compound & space group & case & functional & remark & mean outward displacement of first-shell atoms from the defect site [Å] & largest displacement magnitude among host-lattice atoms [Å] \\
\hline
B2Mg2Rh5V & P4/mbm, No. 127 & neutral Rh vacancy defect (Va(Rh)) (14-fold site), simulation box of 40 atoms & r2SCAN & doubtful: a label or description may not fit the structure that was computed & 0.020 & 0.128 \\
B2CoIr5Mg2 & P4/mbm, No. 127 & neutral Ir vacancy defect (v(Ir)) (4-fold site), simulation box of 40 atoms & r2SCAN & - & 0.037 & 0.124 \\
Li2Na2P2Sr & R-3m, No. 166 & neutral P vacancy defect (v(P)), simulation box of 49 atoms & r2SCAN & - & 0.124 & 0.139 \\
YSc4InN6 & P3m1 & neutral Sc vacancy (site 1 of 4), 36-atom cell & r2SCAN & - & 0.167 & 0.181 \\
lead metastannate & C2/c, No. 15 & neutral Sn vacancy defect (v(Sn)) (site 1 of 2), simulation box of 40 atoms & HSE06 & - & 0.245 & 0.919 \\
BaMg2S3 & Immm, No. 71 & neutral S-on-Mg antisite defect (S(Mg)), simulation box of 30 atoms & r2SCAN & - & 0.076 & 0.278 \\
Pt3S2Se8Sn2 & P3m1, No. 156 & neutral Sn-on-Se antisite defect (Sn(Se)) (site 1 of 8), simulation box of 45 atoms & r²SCAN+D3(BJ) & - & 0.076 & 0.790 \\
AlGa3In4P8 & Pm, No. 6 & neutral In-on-Ga antisite defect (In(Ga)) (site 2 of 3), simulation box of 32 atoms & r2SCAN & - & 0.128 & 0.162 \\
Mo5TaW2 & I4/mmm, No. 139 & neutral Mo-on-W antisite defect (Mo(W)), simulation box of 32 atoms & r2SCAN & - & -0.002 & 0.002 \\
CrPd3Ti4 & P4/mmm, No. 123 & neutral Cr vacancy defect (v(Cr)), simulation box of 32 atoms & r2SCAN & - & -0.044 & 0.189 \\
GaIn2Mg7 & P3m1, No. 156 & neutral Mg vacancy defect (v(Mg)) (next to 4 In and 6 Mg), simulation box of 70 atoms & r2SCAN & - & -0.196 & 2.401 \\
Mn3Ru3V2 & R3m, No. 160 & neutral Mn vacancy defect (Va(Mn)) (next to 3 Mn, 5 Ru and 6 V), simulation box of 32 atoms & r2SCAN & doubtful & -0.066 & 0.298 \\